Simulation summary

[DFT-r2SCAN] amorphous oxide with a metal composition of In:Ga:Zn = 1:4:1, Ga atom (bonded to 4 O at 1.82 to 1.95 Å), no defects, quench #7 (remark: such values missed their lab check; a learned potential made the glass): NQCC C_Q for Ga-71 = -17.0 MHz, asymmetry parameter of the nuclear quadrupole interaction = 0.38
[HSE06 on r2SCAN geometries] amorphous oxide with a metal composition of In:Ga:Zn = 2:3:1, Ga atom (bonded to 4 O; 3.56 Å from the defect) at an O vacancy (charge +2; the missing O was bonded to 1 In and 2 Ga; nearest metals Ga at 1.9 Å, In at 2.0 Å, Ga at 2.2 Å, In at 2.9 Å and Ga at 3.6 Å) (remark: such values missed their lab check; a learned potential made the glass; includes a lasting rearrangement of the glass): NQCC C_Q for Ga-71 = -15.9 MHz
[DFT-r2SCAN] amorphous gallium-zinc oxide (1:1 Ga:Zn), Ga atom (bonded to 5 O at 1.89 to 2.10 Å), no defects, quench #4 (remark: such values missed their lab check; a learned potential made the glass): NQCC C_Q for Ga-71 = -20.2 MHz, asymmetry parameter of the nuclear quadrupole interaction = 0.83
[LAK on r2SCAN geometries] amorphous gallium-zinc oxide (5:1 Ga:Zn), Ga atom (with a share of the trapped electrons; neighbours O at 1.85, 1.94, 2.01 and 2.19 Å; nearest metal Ga at 2.49 Å; 1.51 Å from the defect) at an O vacancy (charge 0; the missing O was bonded to 3 Ga; nearest metals Ga at 1.5 Å, Ga at 1.5 Å, Ga at 2.0 Å, Ga at 3.2 Å and Zn at 3.3 Å) (remark: such values missed their lab check; a learned potential made the glass): NQCC C_Q for Ga-71 = -30.6 MHz, asymmetry parameter of the nuclear quadrupole interaction = 0.39
[DFT-r2SCAN] amorphous Ga-Zn oxide (Ga:Zn = 2:1), Ga atom (bonded to 4 O; 3.72 Å from the defect) at an O vacancy holding one H (charge +1; as H on metal; the missing O was bonded to 2 Ga and 1 Zn; nearest metals Ga at 1.8 Å, Zn at 2.1 Å, Ga at 2.7 Å, Ga at 3.6 Å and Ga at 3.6 Å) (remark: such values missed their lab check; a learned potential made the glass): NQCC C_Q for Ga-71 = 24.0 MHz, asymmetry parameter of the nuclear quadrupole interaction = 0.74
[DFT-r2SCAN] amorphous gallium-zinc oxide (1:2 Ga:Zn), Ga atom (bonded to 4 O; 2.75 Å from the defect) at an O vacancy with one H 3.9 Å away (charge -1; as H on metal; the missing O was bonded to 4 Zn; the metals nearest to the vacant site are Zn at 1.6 Å, Zn at 1.8 Å, Zn at 1.9 Å, Zn at 2.1 Å and Zn at 2.9 Å) (remark: such values missed their lab check; a learned potential made the glass; it may ionize in a larger cell; metals trap two of the electrons, and in HSE06 such forms are almost never as stable as charge +1): NQCC C_Q for Ga-71 = 11.0 MHz, asymmetry parameter of the nuclear quadrupole interaction = 0.36
[LAK on r2SCAN geometries] amorphous In-Ga-Zn oxide (In:Ga:Zn = 1:3:6), Ga atom (with a share of the trapped electrons; neighbours O at 1.89, 1.92 and 1.93 Å; nearest metal Zn at 2.37 Å; 3.08 Å from the defect) at an O vacancy holding one H (charge -1; as H on metal; the missing O was bonded to 2 Ga and 2 Zn; nearest metals Zn at 1.8 Å, Zn at 2.2 Å, Ga at 2.7 Å, Ga at 3.1 Å and Ga at 3.4 Å) (remark: such values missed their lab check; a learned potential made the glass; it may ionize in a larger cell; metals trap two of the electrons, and in HSE06 such forms are almost never as stable as charge +1): NQCC C_Q for Ga-71 = -22.9 MHz, asymmetry parameter of the nuclear quadrupole interaction = 0.35
[LAK on r2SCAN geometries] amorphous In-Ga oxide (In:Ga = 1:2), Ga atom (bonded to 4 O; 3.91 Å from the defect) at an O vacancy (charge +2; the missing O was bonded to 1 In and 2 Ga; nearest metals In at 2.1 Å, Ga at 2.2 Å, Ga at 2.4 Å, Ga at 3.0 Å and Ga at 3.7 Å) (remark: such values missed their lab check; a learned potential made the glass; includes a lasting rearrangement of the glass): NQCC C_Q for Ga-71 = 19.0 MHz
[DFT-r2SCAN] amorphous indium-gallium oxide (1:5 In:Ga), Ga atom (bonded to 4 O; 2.40 Å from the defect) at interstitial H (charge +1; as a hydroxyl; nearest metals Ga at 2.4 Å, In at 2.6 Å, Ga at 2.7 Å, Ga at 2.9 Å and Ga at 3.0 Å) (remark: such values missed their lab check; a learned potential made the glass): NQCC C_Q for Ga-71 = 15.5 MHz, asymmetry parameter of the nuclear quadrupole interaction = 0.74
[DFT-r2SCAN] Ga2O3 in the amorphous phase, Ga atom (bonded to 5 O at 1.87 to 2.06 Å), no defects, quench #7 (remark: such values missed their lab check; a learned potential made the glass): NQCC C_Q for Ga-71 = -19.9 MHz, asymmetry parameter of the nuclear quadrupole interaction = 0.22
[LAK on r2SCAN geometries] amorphous indium-gallium oxide (2:1 In:Ga), Ga atom (bonded to 4 O; 3.65 Å from the defect) at interstitial H (charge +1; as a hydroxyl; nearest metals In at 2.6 Å, Ga at 2.6 Å, In at 2.7 Å, In at 2.8 Å and In at 3.5 Å) (remark: such values missed their lab check; a learned potential made the glass): NQCC C_Q for Ga-71 = -17.0 MHz
[LAK on r2SCAN geometries] amorphous indium-gallium oxide (1:1 In:Ga), Ga atom (neighbours O at 1.81, 1.84, 1.88 and 1.89 Å; nearest metal Ga at 3.18 Å; 2.4 Å from the defect) at interstitial H (charge +1; as a hydroxyl; nearest metals Ga at 2.4 Å, Ga at 2.7 Å, In at 2.8 Å, In at 2.8 Å and In at 2.8 Å) (remark: such values missed their lab check; a learned potential made the glass): NQCC C_Q for Ga-71 = -15.5 MHz, asymmetry parameter of the nuclear quadrupole interaction = 0.32